Calculated properties

r²SCAN predicts that LaRhZn2 [Cmcm] has an EFG tensor eigenvalue V<sub>zz</sub> for La of -3.81 ×10²¹ V/m², an asymmetry parameter of the electric field gradient at La of 0.73, a magnitude of e²qQ/h at the La site of 19.0 MHz, a highest nuclear quadrupole resonance frequency of lanthanum of 3.84 MHz, an EFG tensor eigenvalue V<sub>zz</sub> for Rh of 14.8 ×10²¹ V/m² and an asymmetry parameter of the electric field gradient at Rh of 0.52. r²SCAN predicts that Ru1 Ti1 Zr1 [Imma, #74] has an average QTAIM atomic volume of Zr of 15.9 Å³, an average QTAIM atomic volume of Ti of 12.7 Å³ and an average QTAIM atomic volume of Ru of 23.7 Å³. r²SCAN predicts that CuAu2F12 [C2/c] has a magnetic moment per atom of 0.07 Bohr magnetons per atom. r²SCAN+rVV10 shifted to the HSE06 gap gives Cl4 Cs1 Li1 Na2 [Cmcm, #63] a direct optical absorption onset E<sub>onset</sub> at 1 μm⁻¹ of 6.62 eV, a calculated blueshift of the absorption onset from the bandgap of 0.09 eV, a direct optical absorption onset E<sub>onset</sub> at 10 μm⁻¹ of 7.34 eV, an α at 589 nm (direct transitions only) of 0.00 per μm and an ideal solar cell efficiency η (thickness L = 0.5 μm, direct absorption) of 0.0 %. HSE predicts that C<sub>26</sub>H<sub>18</sub>Br<sub>4</sub>CuN<sub>4</sub>O<sub>2</sub> [P-1, #2] has a calculated band gap of 1.81 eV. r²SCAN+rVV10 predicts that I6 Li1 Na1 Sn2 [R3, #146] has an EFG tensor eigenvalue V<sub>zz</sub> for Na of 0.035 ×10²¹ V/m², an asymmetry parameter of the electric field gradient at Na of 0.00, a magnitude of e²qQ/h at the Na site of 0.088 MHz, a highest nuclear quadrupole resonance frequency of sodium of 0.044 MHz and an EFG tensor eigenvalue V<sub>zz</sub> for Li of 0.00 ×10²¹ V/m². r²SCAN gives Cr1 Pt1 Ru1 W1 [Pmmm, #47] an average QTAIM atomic volume of W of 14.0 Å³, an average QTAIM atomic volume of Cr of 9.7 Å³, an average QTAIM atomic volume of Ru of 15.1 Å³ and an average QTAIM atomic volume of Pt of 17.9 Å³. r²SCAN predicts that LiCm2RuO6 [P21/c] has a net magnetic moment of 11 μB per formula unit and a magnetic polarization J of 1.09 T. r²SCAN shifted to the HSE06 gap predicts that Ag2 As1 H1 Se4 [P1, #1] has a refractive index at 589 nm in a direction 16° from the b axis of 3.41, a 589 nm refractive index along an indicatrix axis inclined at 43° to a of 3.46 and a 589 nm refractive index along an indicatrix axis inclined at 49° to a of 4.07. r²SCAN predicts that Hf1 Ru1 Sn1 [Pnma, #62] has a shortest Ru–Sn bond length of 2.64 Å and a shortest Hf–Ru bond length of 2.69 Å. r²SCAN gives Ge1 Nb2 [I4/mmm, #139] an EFG tensor eigenvalue V<sub>zz</sub> for Ge of -3.14 ×10²¹ V/m², an asymmetry parameter of the electric field gradient at Ge of 0.00, a magnitude of e²qQ/h at the Ge site of 14.9 MHz and a highest nuclear quadrupole resonance frequency of germanium of 2.48 MHz. r²SCAN+U gives CsSrUBr6 [P-31c] a shortest U–Br bond length of 2.93 Å, a shortest Sr–Br bond length of 3.05 Å and a shortest Cs–Br bond length of 3.66 Å. r²SCAN gives Sr2Pt2Sn [Immm] an imaginary part of the dielectric constant due to interband transitions at 0.5 eV of 31, an imaginary part of the dielectric constant due to interband transitions at 0.75 eV of 21, an imaginary part of the dielectric constant due to interband transitions at 1 eV of 22, an imaginary part of the dielectric constant due to interband transitions at 1.25 eV of 23, an imaginary part of the dielectric constant due to interband transitions at 1.5 eV of 18 and an imaginary part of the dielectric constant due to interband transitions at 2 eV of 11. r²SCAN predicts that B6 Ni21 V2 [Fm-3m, #225] has a magnetic polarization J of 0.00 T and a spin polarization P at the Fermi energy of 4 %. r²SCAN gives As1 Ca2 Cu2 Sb1 [P-6m2, #187] a shear modulus G of 41.9 GPa, an elastic modulus of 103 GPa, a Poisson's coefficient ν of 0.23, a ρ<sub>calc</sub> of 5.16 g/cc, a bulk modulus under hydrostatic loading of 59.1 GPa and an A<sub>U</sub> of 0.52. HSE predicts that Cr3 Mn1 O24 P6 [P1, #1] has a calculated band gap of 1.12 eV.